Q: What does HSE give for GaSc<sub>2</sub>KO<sub>5</sub> (space group P6<sub>3</sub>/mmc, no. 194)?
A: The calculated bandgap is 5.24 eV.

Q: What does r²SCAN give for WSi<sub>2</sub>N<sub>4</sub> (space group P6<sub>3</sub>/mmc, no. 194)?
A: The density ρ is 6.69 g/cm³ and the atomization energy per atom is 6.29 eV atom⁻¹.

Task: estimate the r²SCAN result for NiFeP<sub>6</sub> (space group C2/m, no. 12).
Answer: total magnetic moment per atom 0.00 μB/atom

Q: What does r²SCAN give for CaN<sub>4</sub> (space group Pnma, no. 62)?
A: The modulus of rigidity (G) is 31 GPa and the Young modulus is 79 GPa.

Task: estimate the r2SCAN+rVV10, from the Fermi surface result for Y<sub>4</sub>SbTe<sub>3</sub> (space group Pm-3m, no. 221).
Answer: mean plasma energy ħω_p 4.97 eV

Q: What does r²SCAN give for Co<sub>4</sub>FeTiSi<sub>2</sub> (space group P4/mmm, no. 123)?
A: The density ρ is 7.25 g/cm³, the E<sub>compound</sub> − E<sub>competing</sub> phases is 15 meV atom⁻¹, the atomization energy per atom is 5.23 eV atom⁻¹ and the density of states at the Fermi energy is 0.15 per eV per atom.

Task: estimate the HSEsol result for Mn<sub>2</sub>MgCaO<sub>4</sub> (space group Pmn2<sub>1</sub>, no. 31).
Answer: E<sub>form</sub> -2.41 eV atom⁻¹

Q: What does r2SCAN+rVV10 give for AlInCdS<sub>4</sub> (space group Imma, no. 74)?
A: The total magnetic moment per atom is 0.00 μB/atom.

Q: What does r²SCAN give for zinc silicate phase II?
A: The high-frequency dielectric constant ε<sub>∞</sub> is 3.22, the min ω<sub>opt</sub>(Γ) is 104 cm^-1, the frequency of the highest optical mode at the Γ point (LO–TO splitting included) is 991 cm^-1 and the mean polar phonon frequency is 167 cm^-1.

Task: estimate the r2SCANh result for Cu<sub>2</sub>SrO<sub>4</sub> (space group I4<sub>1</sub>/a, no. 88).
Answer: calculated minimum direct band gap 1.94 eV, calculated band gap including spin-orbit coupling 1.94 eV, density ρ 5.57 g/cm³ and E<sub>compound</sub> − E<sub>competing</sub> phases -39 meV atom⁻¹

Q: What does r²SCAN give for ZnTl<sub>2</sub>SiTe<sub>4</sub> (space group I-42m, no. 121)?
A: The modulus of rigidity (G) is 13 GPa and the Young modulus is 34 GPa.

Q: What does r2SCAN+rVV10 give for TaV2Se6 (space group P-31m)?
A: The total magnetic moment per atom is 0.34 μB/atom.

Task: estimate the r2SCAN+U result for WRh<sub>2</sub>O<sub>6</sub> (space group P4<sub>2</sub>/mnm, no. 136).
Answer: calculated minimum direct band gap 0.34 eV

Q: What does anisotropic Eliashberg theory in r2SCAN give for ScZr3 (space group Pm-3m)?
A: The Tc within anisotropic Migdal-Eliashberg theory at the r2SCAN level is 15.4 K.

Task: estimate the HSE result for AlGaO<sub>3</sub> (space group P6<sub>3</sub>/mmc, no. 194).
Answer: E<sub>form</sub> -2.50 eV atom⁻¹

Task: estimate the HSE result for GaSn2Br5 (space group I4/mcm).
Answer: calculated bandgap 2.93 eV

Task: estimate the r²SCAN result for Ga<sub>2</sub>In<sub>4</sub>Sr<sub>3</sub>As<sub>6</sub> (001) (space group C2/c, no. 15).
Answer: work function Φ 4.41 eV

Task: estimate the Boltzmann equation in r2SCAN result for Al<sub>4</sub>SiO<sub>8</sub> (space group C2/m, no. 12) (temperature: 900).
Answer: isotropic average of the lattice thermal conductivity tensor at 900 K (Boltzmann transport, r2SCAN meta-GGA) 8.28 W/m-K, minimum over directions of the lattice thermal conductivity κ<sub>l</sub> at 900 K from r2SCAN Boltzmann transport 5.37 W/m-K, κ<sub>L</sub> anisotropy (max/min) at 900 K from the r²SCAN phonon BTE 2.25, average relative linewidth ⟨Γ/ω⟩ at 900 K from the r2SCAN phonon Boltzmann equation 3.94 % and proportion of κ<sub>L</sub> due to wave-like phonon tunnelling at 900 K (Boltzmann equation, r2SCAN) 16.07 %

Q: What does r²SCAN give for RhAlMgO<sub>4</sub> (space group Imma, no. 74)?
A: The density ρ is 5.04 g/cm³, the E<sub>compound</sub> − E<sub>competing</sub> phases is -11 meV atom⁻¹ and the atomization energy per atom is 5.54 eV atom⁻¹.

Q: What does optB88-vdW give for Bi<sub>2</sub>GeTe<sub>4</sub> (space group R-3m, no. 166)?
A: The E<sub>form</sub> is -0.19 eV atom⁻¹.
In the lab, it shows a formation enthalpy of -114 kJ/mol.

Task: estimate the r2SCAN+rVV10 result for the (11-22) surface of TlIn2I3 (space group P-3m1).
Answer: specific surface energy 0.25 J/m^2

Q: What does HSE give for ordered Ga<sub>0.875</sub>Al<sub>0.125</sub>Sb<sub>0.5</sub>As<sub>0.5</sub> (space group Pm, no. 6)?
A: The calculated bandgap is 0.89 eV.

Task: estimate the r²SCAN result for Al<sub>6</sub>Ni<sub>5</sub>O<sub>14</sub> (space group P2/m, no. 10).
Answer: E<sub>form</sub> -2.43 eV atom⁻¹

Task: estimate the r²SCAN result for chrisstanleyite (Pd<sub>3</sub>Ag<sub>2</sub>Se<sub>4</sub>) (temperature: 300) (remark: without scattering by electrons).
Answer: r2SCAN Boltzmann-transport lattice thermal conductivity κ<sub>l</sub> along the best-conducting direction at 300 K 1.42 W/m-K, κ<sub>L</sub> (avg., isotopically pure, 300 K, r2SCAN-BTE) 1.22 W/m-K, r2SCAN phonon thermal conductivity in the a direction at 300 K from Boltzmann transport theory 1.23 W/m-K, BTE-calculated b-direction phonon thermal conductivity κ<sub>ph</sub> at 300 K in r2SCAN 1.09 W/m-K and lattice thermal conductivity along the c axis at 300 K (BTE, r2SCAN) 1.42 W/m-K